{"formula": "Ge (Fd-3m) doped with 0.781 at.% substitutional Zn (3.4×10²⁰ cm⁻³)", "case": "periodic charge-neutral doping, pristine r2SCAN lattice constants, SOC not included, using the L-valley conduction band edge", "xc": "LAK on r2SCAN geometries", "remark": "not checked against measurements", "shift of the valence band edge on doping (aligned at the host's cores) [eV]": 0.144, "spectral weight kept by the valence band edge [%]": 87, "share of the valence band edge on Zn [%]": 3.6, "shift of the conduction band edge on doping (aligned at the host's cores) [eV]": 0.040, "spectral weight kept by the conduction band edge [%]": 97, "share of the conduction band edge on Zn [%]": 0.2}
{"formula": "Ge-substituted InSb (F-43m, 1.56% Ge occupancy on the In site, 2.3×10²⁰ cm⁻³)", "case": "periodic dopant array, charge state q = 0, cell fixed to the undoped r2SCAN+rVV10 lattice, no SOC", "xc": "TASK on r2SCAN geometries", "remark": "not checked against measurements; its carriers are neither clearly free nor bound", "shift of the valence band edge on doping (aligned at the host's cores) [eV]": -0.016, "spectral weight kept by the valence band edge [%]": 99, "share of the valence band edge on Ge [%]": 0.1}